Simulation summary

With DD-r2SCAN, we obtain for Cd_Zr in monoclinic ZrO2 (total magnetic moment 0 μB for q = 0 and 1 μB for q = -1) (remark: a lower electronic state was found; one charge is never the lowest (negative U); one vibration describes it poorly; from an extrapolated curve; such barriers missed their lab check, and real ones can be far lower) a classical electron trapping barrier from configuration-coordinate potential energy curves, defect charge 0 before capture of 0.00 eV and a Marcus barrier for conduction-band electron capture by the 0 charge state of 0.04 eV.
With r2SCAN meta-GGA, we obtain for Tc_In in c-In2O3 (6-coordinate In site, mean In–O bond length 2.18 Å, spin-only moments 2 μB (charge +2) and 3 μB (charge +1), charge +2 in a higher-lying local minimum) (remark: the host also self-traps holes; such barriers missed their lab check, and real ones can be far lower) a classical barrier to hole trapping by the defect in charge state +1, from configuration-coordinate curves of 0.03 eV and a ΔEb for h⁺ capture (Marcus), initial charge state +1 of 0.03 eV.
With HISS, we obtain for Mg_Ti in anatase TiO2 in No. 141 (total magnetic moment 1 μB for q = -1 and 0 μB for q = -2) (remark: one charge is never the lowest (negative U); the carrier changes its orbital on the way; the host also self-traps holes; from an extrapolated curve; such barriers missed their lab check, and real ones can be far lower) a classical barrier to hole trapping by the defect in charge state -2, from configuration-coordinate curves of 0.00 eV.
Calculations on the (Bi_Ge + C_Ge) complex in diamond-cubic Ge in No. 227 (total magnetic moment 1 μB for q = 0 and 0 μB for q = -1) with HISS (remark: from an extrapolated curve; such barriers missed their lab check, and real ones can be far lower) yield a classical electron trapping barrier from configuration-coordinate potential energy curves, defect charge 0 before capture of 0.00 eV and a classical barrier to hole trapping by the defect in charge state -1, from configuration-coordinate curves of 0.92 eV.
With HISS, we obtain for La_Hf in HfZrO4 in No. 7 (total magnetic moment 1 μB for q = 0 and 0 μB for q = -1) (remark: the same atoms are lower as another defect; such barriers missed their lab check, and real ones can be far lower) a classical electron trapping barrier from configuration-coordinate potential energy curves, defect charge 0 before capture of 2.36 eV.
With DD-r2SCAN, we obtain for Ge_Si in orthorhombic Si2N2O in No. 36 (total magnetic moment 0 μB for q = 0 and 1 μB for q = -1) (remark: one charge is never the lowest (negative U); from an extrapolated curve; such barriers missed their lab check, and real ones can be far lower) a classical electron trapping barrier from configuration-coordinate potential energy curves, defect charge 0 before capture of 0.19 eV, a Marcus barrier for conduction-band electron capture by the 0 charge state of 0.18 eV and a ΔEb for h⁺ capture (Marcus), initial charge state -1 of 2.26 eV.
Calculations on Al_Ge in alpha-quartz GeO2 in No. 152 (μ_tot(q = +1) = 2 μB, μ_tot(q = 0) = 1 μB, q = +1 in a metastable atomic configuration) with HSE06 hybrid DFT (remark: a real capture probably passes through an excited state; from an extrapolated curve; such barriers missed their lab check, and real ones can be far lower) yield a classical barrier to hole trapping by the defect in charge state 0, from configuration-coordinate curves of 0.07 eV and a ΔEb for h⁺ capture (Marcus), initial charge state 0 of 0.07 eV.
With DD-r2SCAN, we obtain for the (As_Si + Cl_C) complex in 4H-SiC (Si at the h site, C at the k site, total moment 0 μB for q = +2 and 1 μB for q = +1, metastable geometry for q = +1) (remark: such barriers missed their lab check, and real ones can be far lower) a classical barrier to hole trapping by the defect in charge state +1, from configuration-coordinate curves of 2.02 eV and a ΔEb for h⁺ capture (Marcus), initial charge state +1 of 1.39 eV.
With HSE06 hybrid DFT, we obtain for the (Mg_Si + P_Si) complex in α-quartz SiO2 (total magnetic moment 1 μB for q = 0 and 0 μB for q = -1) (remark: such barriers missed their lab check, and real ones can be far lower) a classical barrier to hole trapping by the defect in charge state -1, from configuration-coordinate curves of 1.00 eV and a ΔEb for h⁺ capture (Marcus), initial charge state -1 of 0.26 eV.
With HISS, we obtain for Fe on Ga's site next to interstitial H in β-Ga2O3 in C2/m (on the Ga site with 6 O neighbours at a mean 2.00 Å, net spin 4 μB at charge +2 and 5 μB at charge +1) (remark: the pair isn't bound at some charges; such barriers missed their lab check, and real ones can be far lower) a classical electron trapping barrier from configuration-coordinate potential energy curves, defect charge +2 before capture of 1.93 eV.
Calculations on Si_Al in alpha-Al2O3 in No. 167 (μ_tot(q = 0) = 1 μB, μ_tot(q = -1) = 0 μB, q = -1 in a metastable atomic configuration) with HSE06 hybrid DFT (remark: one charge is never the lowest (negative U); such barriers missed their lab check, and real ones can be far lower) yield a classical electron trapping barrier from configuration-coordinate potential energy curves, defect charge 0 before capture of 0.03 eV and a Marcus barrier for conduction-band electron capture by the 0 charge state of 0.03 eV.
With r2SCAN meta-GGA, we obtain for Be on Ga's site next to a vacancy of As in zinc-blende GaAs in F-43m (net spin 1 μB at charge +1 and 0 μB at charge 0, in a metastable form at charge +1 and 0) (remark: one charge is never the lowest (negative U); one vibration describes it poorly; one charge would lose its carrier to a band; such barriers missed their lab check, and real ones can be far lower) a classical electron trapping barrier from configuration-coordinate potential energy curves, defect charge +1 before capture of 0.17 eV.
Calculations on the (Ag_Zn + Vac_Zn) complex in wurtzite ZnO in No. 186 (total magnetic moment 1 μB for q = 0 and 0 μB for q = -1) with DD-r2SCAN (remark: a lower electronic state was found; such barriers missed their lab check, and real ones can be far lower) yield a classical electron trapping barrier from configuration-coordinate potential energy curves, defect charge 0 before capture of 0.37 eV, a Marcus barrier for conduction-band electron capture by the 0 charge state of 0.41 eV and a ΔEb for h⁺ capture (Marcus), initial charge state -1 of 0.03 eV.
With HISS, we obtain for Vac_O in rhombohedral perovskite LaAlO3 (total magnetic moment 0 μB for q = +2 and 1 μB for q = +1) (remark: such barriers missed their lab check, and real ones can be far lower) a classical electron trapping barrier from configuration-coordinate potential energy curves, defect charge +2 before capture of 0.09 eV, a Marcus barrier for conduction-band electron capture by the +2 charge state of 0.09 eV, a classical barrier to hole trapping by the defect in charge state +1, from configuration-coordinate curves of 1.91 eV and a ΔEb for h⁺ capture (Marcus), initial charge state +1 of 1.57 eV.
Calculations on the (Ge_Si + Si_i) complex in diamond cubic Si in No. 227 (μ_tot(q = +1) = 1 μB, μ_tot(q = 0) = 0 μB, q = +1 in a metastable atomic configuration) with HSE06 hybrid DFT (remark: it has rearranged away from the named sites; one charge is never the lowest (negative U); from an extrapolated curve; such barriers missed their lab check, and real ones can be far lower) yield a classical electron trapping barrier from configuration-coordinate potential energy curves, defect charge +1 before capture of 0.36 eV and a classical barrier to hole trapping by the defect in charge state 0, from configuration-coordinate curves of 0.01 eV.
With r2SCAN meta-GGA, we obtain for the (N_O + Sn_In) complex in monoclinic InGaZnO4 in No. 10 (ordered cation sublattice, sites In(6 O, d̄ = 2.19 Å) and O(3 In + 1 Zn, d̄ = 2.12 Å), M = 2 μB at q = +2 and 1 μB at q = +1, metastable state for q = +1) (remark: one charge is never the lowest (negative U); the pair isn't bound at some charges; one charge would lose its carrier to a band; from an extrapolated curve; such barriers missed their lab check, and real ones can be far lower) a classical electron trapping barrier from configuration-coordinate potential energy curves, defect charge +2 before capture of 0.68 eV, a Marcus barrier for conduction-band electron capture by the +2 charge state of 0.98 eV, a classical barrier to hole trapping by the defect in charge state +1, from configuration-coordinate curves of 0.38 eV and a ΔEb for h⁺ capture (Marcus), initial charge state +1 of 0.39 eV.
With r2SCAN meta-GGA, we obtain for Re_Mg in periclase (MgO) (total magnetic moment 1 μB for q = 0 and 0 μB for q = -1) (remark: such barriers missed their lab check, and real ones can be far lower) a classical electron trapping barrier from configuration-coordinate potential energy curves, defect charge 0 before capture of 0.01 eV and a Marcus barrier for conduction-band electron capture by the 0 charge state of 0.01 eV.
Calculations on a vanadium substitutional on hafnium in hafnon (HfSiO4) (total magnetic moment 2 μB for q = -1 and 3 μB for q = -2) with r2SCAN meta-GGA (remark: from an extrapolated curve; such barriers missed their lab check, and real ones can be far lower) yield a classical electron trapping barrier from configuration-coordinate potential energy curves, defect charge -1 before capture of 0.03 eV.
Calculations on the (Hf_Al + Vac_N) complex in wurtzite AlN (total magnetic moment 0 μB for q = +2 and 1 μB for q = +1) with HISS (remark: the pair isn't bound at some charges; from an extrapolated curve; such barriers missed their lab check, and real ones can be far lower) yield a classical electron trapping barrier from configuration-coordinate potential energy curves, defect charge +2 before capture of 1.96 eV.
With HISS, we obtain for Vac_N in h-BN in No. 194 (total magnetic moment 1 μB for q = 0 and 0 μB for q = -1) (remark: such barriers missed their lab check, and real ones can be far lower) a classical electron trapping barrier from configuration-coordinate potential energy curves, defect charge 0 before capture of 0.22 eV and a Marcus barrier for conduction-band electron capture by the 0 charge state of 0.07 eV.
With r2SCAN meta-GGA, we obtain for Ta_i in β-Si3N4 (total magnetic moment 2 μB for q = +1 and 1 μB for q = 0) (remark: from an extrapolated curve; such barriers missed their lab check, and real ones can be far lower) a classical barrier to hole trapping by the defect in charge state 0, from configuration-coordinate curves of 2.04 eV.
Calculations on Sc on Hf's site next to interstitial Cu in monoclinic HfO2 in P21/c (net spin 0 μB at charge 0 and 1 μB at charge -1, in a metastable form at charge 0) with DD-r2SCAN (remark: one charge is never the lowest (negative U); from an extrapolated curve; such barriers missed their lab check, and real ones can be far lower) yield a classical electron trapping barrier from configuration-coordinate potential energy curves, defect charge 0 before capture of 0.01 eV and a Marcus barrier for conduction-band electron capture by the 0 charge state of 0.02 eV.
With HISS, we obtain for the (Li_Ga + S_N) complex in hexagonal GaN (total magnetic moment 1 μB for q = 0 and 0 μB for q = -1) (remark: from an extrapolated curve; such barriers missed their lab check, and real ones can be far lower) a classical barrier to hole trapping by the defect in charge state -1, from configuration-coordinate curves of 0.08 eV.
With HISS, we obtain for B_Be in wurtzite BeO (μ_tot(q = -2) = 1 μB, μ_tot(q = -3) = 0 μB, q = -3 in a metastable atomic configuration) (remark: it has rearranged away from the named sites; one charge is never the lowest (negative U); such barriers missed their lab check, and real ones can be far lower) a classical electron trapping barrier from configuration-coordinate potential energy curves, defect charge -2 before capture of 0.01 eV and a Marcus barrier for conduction-band electron capture by the -2 charge state of 0.01 eV.